DFT results

compound; symmetry; method; result
MgRhAs; P-62m; r²SCAN; g(E_F) 0.31 per eV per atom
Mg₆Pt₅; Cmmm, #65; r²SCAN; "average partial charge on magnesium by Bader partitioning 1.60 e; average partial charge on platinum by Bader partitioning -1.92 e"
Ni2PdPt2; C2/m; r²SCAN; "second-order elastic constant C11 278 GPa; second-order elastic constant C12 191 GPa; second-order elastic constant C13 146 GPa; second-order elastic constant C22 287 GPa; second-order elastic constant C23 162 GPa; second-order elastic constant C33 354 GPa"
PbBiPuO6; P-31c; r²SCAN+U; "nearest-neighbour Pu–O distance 2.01 Å; nearest-neighbour Bi–O distance 2.35 Å; nearest-neighbour Pb–O distance 2.55 Å"
Ru₃Al₂B₂; Cmmm, #65; r²SCAN; resistivity–mean free path product along the worst axis 22.2 ×10⁻¹⁶ Ω m²
CaAgP; P-62m; r²SCAN; "absorption cross section per unit volume of a small sphere in water from 400 to 700 nm 6.1 μm²/μm³; absorption cross section per unit volume of a small sphere in water from 700 to 1350 nm 1.1 μm²/μm³"
Li2Tl2US4; C2/m; r²SCAN; m(U) 1.91 Bohr magnetons
Sc₃Pt₄Si₄; Immm, #71; r²SCAN; "lightness (L*) 75; redness (a*) 1; b* (CIELAB color) 6; chroma in the CIE L*a*b* colour space 6"
ZrIn₂Al; I4̄m2, #119; r²SCAN; "plasma frequency 4.51 eV; rms Fermi velocity ⟨v_F²⟩^(1/2) 7.00 ×10⁵ m/s; product of electrical resistivity ρ and carrier mean free path λ 17.5 ×10⁻¹⁶ Ω m²; lowest plasma frequency ω_p 4.21 eV; maximum plasma energy ħω_p 4.66 eV; figure of merit ρλ along the optimal transport axis 16.9 ×10⁻¹⁶ Ω m²"
BiSc₆Se₃; P2₁/m, #11; r²SCAN; "bismuth electric field gradient (V_zz) -23.6 ×10²¹ V/m²; η_Q(Bi) 0.36; abs(C_Q) for Bi 241 MHz; highest nuclear quadrupole resonance frequency of bismuth 39.7 MHz"
CaNi₂Sn₂; I4/mmm, #139; r²SCAN; "absorption cross section per unit volume of a small sphere in water from 400 to 700 nm 21 μm²/μm³; absorption cross section per unit volume of a small sphere in water from 700 to 1350 nm 11 μm²/μm³"
Rb2KPu3O12; R-3m; r²SCAN+U; "abs(C_Q) for K 0.308 MHz; highest nuclear quadrupole resonance frequency of potassium 0.154 MHz"